Formula & System & Theory & Remark & Result \\
\hline
an isolated pair of neutral F and Hg atoms & lowest electronic state found, spin-unrestricted & scalar-relativistic r2SCAN & - & total spin squared ⟨S²⟩ at an interatomic distance of 2 Å 0.76 \\
InGaZnO$_{4}$ (amorphous, low density, 5.53 g/cm³) & O atom (neighbours Ga at 1.83 Å (which has 5 O), In at 2.11 Å (6 O), In at 2.13 Å (5 O)), defect-free, quenched sample 2 & r²SCAN & not checked against measurements; a learned potential made the glass & initial-state O 1s core-level shift (CLS) from the mean O binding energy in the defect-free film -0.45 eV \\